First-principles data

compound; method; remark; static dielectric constant ε0
amorphous Sn33Zn30Zr23Ga14 oxide; r²SCAN; a learned potential made the glass; 15.8
glassy B₀.₃₉H₀.₃₅N₀.₂₆ (ρ = 1.960 g/cm³); r²SCAN; a learned potential made the glass; 5.83
glassy In₀.₅₇Si₀.₂₈Zr₀.₁₅O₁.₇₁₅; r²SCAN; a learned potential made the glass; 13.2
glassy In₀.₇₈Zn₀.₁₅Zr₀.₀₇O₁.₄₆; r²SCAN; a learned potential made the glass; 17.0
amorphous Si53Mg39B8 oxynitride with 27% N; r²SCAN; a learned potential made the glass; 7.44
glassy Ti₀.₅₉Ge₀.₃₂Al₀.₀₉O₁.₉₅₅; r²SCAN; a learned potential made the glass; 15.2
glassy Hf₀.₅₈Sc₀.₄₂O₁.₇₉; r²SCAN; a learned potential made the glass; 19.2
glassy Zr₀.₆₅Hf₀.₂₇Ba₀.₀₈O₁.₉₂; r²SCAN; a learned potential made the glass; 20.6
amorphous Zn41Sn30Si29 oxide; r²SCAN; a learned potential made the glass; 11.3
glassy Sn₀.₃₇Al₀.₂₅In₀.₂₁W₀.₁₇O₁.₉₄; r²SCAN; a learned potential made the glass; 12.8
glassy Ge₂₇Se₁₇Te₅₆; r²SCAN; a learned potential made the glass; 21.1
amorphous 59.1HfO₂-13.6Al₂O₃-27.3ZrO₂ (mol%); r²SCAN; a learned potential made the glass; 18.1